Computed values

rev-vdW-DF2 gives the reaction cyclo[C(CH3)(SiH3)CHCHCHCH]* → (MeCp)* + SiH3* on Si-terminated ZrSi2(021) (axes c < a < b) a d(C–Si) at the transition state for the bond being cleaved of 2.41 Å, an absolute value of the transition-state imaginary frequency, frozen slab of 248 cm-1, a net QTAIM charge on the adsorbate in the transition state of -1.47 e and a zero-point energy correction to the forward activation energy of -0.06 eV.
rev-vdW-DF2 gives the reaction SiH3CH3* → CH3* + SiH3* on Ru/Si-terminated CsCl-type RuSi(110) precovered with 7.2 Cl per nm² (0.97 nm² cell) (remark: the barrier may be too high, as the path starts above the reactants' lowest state; the surface itself rearranges; the layer rearranges into a higher form than its reference, and a lower one may exist) a d(C–Si) at the transition state for the bond being cleaved of 2.45 Å, an absolute value of the transition-state imaginary frequency, frozen slab of 50 cm-1, a net QTAIM charge on the adsorbate in the transition state of 0.05 e and a zero-point energy correction to the forward activation energy of -0.07 eV.